initially bare 4H-SiC(11-20), after adsorbing 14.9 HCl per nm² (1.07 nm² cell) was studied in r2SCAN+rVV10 (remark: a rebuilt layer, which a real surface needn't reach), where its mean Bader charge of lifted surface C bonded to 2 H from the added atoms, before modification equals -2.78 e, its average Bader atomic charge after the modification, for lifted surface C bonded to 2 of the added H equals -1.50 e, its d_avg of uncleaved carbon–silicon back bonds before the surface is modified (surface C subsequently raised and coordinated by 2 added H) equals 1.775 Å and its final mean length of the C–Si back bonds that survive modification, for surface C lifted and bonded to 2 added H equals 1.876 Å.
Within r2SCAN+rVV10, initially clean Si(111)-(2×2) adatom–rest-atom surface after adsorption of 3.9 I atoms per nm² (1.53 nm² cell) (remark: a rebuilt layer, which a real surface needn't reach) is found to have an average Bader charge, before surface modification, on surface Si atoms that receive 1 added I of 0.08 e, a Q_Bader (mean, after modification) of surface Si bonded to 1 added I of 0.48 e, a mean d(Si–Si) of intact back bonds, pre-modification, surface Si receiving 1 added I of 2.413 Å and a dbb(Si–Si), mean over intact back bonds, after modification, surface Si bonded to 1 added I of 2.415 Å.